We ran rev-vdW-DF2 on the elementary step CH3CH* + O* → CH3C* + OH* on Rh(211) (remark: not checked against measurements) and found that its reaction energy E_rxn, non-interacting separate adsorbates is -0.70 eV.

When the reaction Ru(acac)2(CO)2* + O* → Ru(CH3C(O)CHC(CH2)O)(acac)(CO)2* + OH* on Ru(0001) (acac: acetylacetonate) is calculated with r2SCAN+rVV10//rev-vdW-DF2 (remark: this method puts whole depositions too far uphill), the reaction energy E_rxn, non-interacting separate adsorbates is -0.99 eV.

When the reaction Ta(CH3)2Cl2* → Ta(CH3)Cl2* + CH3* on Si-terminated TaSi2(10-12) is calculated with optB88-vdW//rev-vdW-DF2 (remark: this method puts whole depositions too far uphill; the surface itself rearranges), the reaction energy E_rxn, non-interacting separate adsorbates is -1.23 eV.

We ran optB88-vdW//rev-vdW-DF2 on the reaction AlCpI2* → AlI2* + (Cp)* on Al/Ir-terminated IrAl(110) (remark: this method puts whole depositions too far uphill) and found that its reaction energy E_rxn, non-interacting separate adsorbates is 0.22 eV.

When the reaction SiCl3F* → SiCl2F* + Cl* on Ni-terminated δ-Ni2Si(100) (axes b < a < c) is calculated with r2SCAN+rVV10//rev-vdW-DF2 (remark: not checked against measurements), the reaction energy E_rxn, non-interacting separate adsorbates is -1.01 eV.

We ran r2SCAN+rVV10//rev-vdW-DF2 on the reaction Ru(dmbd)* → Ru* + dmbd* on Al-terminated RuAl(100) (dmbd: 2,3-dimethylbutadiene) (remark: this method puts whole depositions too far uphill) and found that its reaction energy E_rxn, non-interacting separate adsorbates is 1.06 eV.

When the reaction IrF* → Ir* + F* on Ir(111) precovered with 16.5 Si per nm² (1.03 nm² cell) is calculated with r2SCAN+rVV10//rev-vdW-DF2 (remark: this method puts whole depositions too far uphill; the surface itself rearranges; the layer rearranges into a lower form than its reference; the layer has a lower arrangement that the search missed; the layer is metastable), the reaction energy E_rxn, non-interacting separate adsorbates is -1.46 eV.

When the reaction Hf(NEtMe)4 → HfC12H32N4(H)* (in which the surface's O-H bond parts, with what it took from the surface in brackets; Hf(NEtMe)4 = tetrakis(ethylmethylamido)hafnium) on a-Al2O3 slab with 7.2 surface OH per nm² (2.22 nm² cell) is calculated with ωB97M-V//r2SCAN+rVV10 (remark: not checked against measurements; one patch of a glass that a learned potential made; the slab has a lower form), the energy of the adsorbed products relative to the separated reactants is -2.58 eV.